Simulation summary

Task: estimate the PBEsol on r2SCAN geometries result for Fe diffusing by the vacancy mechanism in hexagonal Ti2AlC (P6_3/mmc) (substituting for Al, as a complex with a vacant Al site) (remark: the same calculation in r2SCAN missed its lab check).
Answer: activation energy of diffusion at a fixed vacancy concentration 0.73 eV

Q: What does PBEsol on r2SCAN geometries give for Y diffusing by the vacancy mechanism in cubic titanium(IV) carbide (TiC) (Fm-3m) (substituting for Ti, as a complex with a vacant Ti site) (remark: the same calculation in r2SCAN missed its lab check; an upper bound; a lower path may be missing)?
A: The activation energy of diffusion at a fixed vacancy concentration is 4.63 eV.